SnNbPb₂O₆ in P4/mmm, no. 123 was studied in vdW-DF-C09 (remark: doubtful: it includes the strain energy of another functional's geometry), where its formation energy equals -1.9 eV per atom.
SnMgAs₂ in R3m, no. 160 was studied in SevenNet-0 (machine-learned potential), where its formation energy equals -0.3 eV per atom.